Computed values

[r²SCANh] ordered Hg₀.₇₅Zn₀.₂₅S₀.₂₅Te₀.₇₅ (R3m), +3.6% shear, axes [112̄0] and [0001]: calculated minimum direct band gap = 0.556 eV
[DD-r²SCANH] Ba2CuO2F (R-3m): calculated minimum direct band gap = 5.239 eV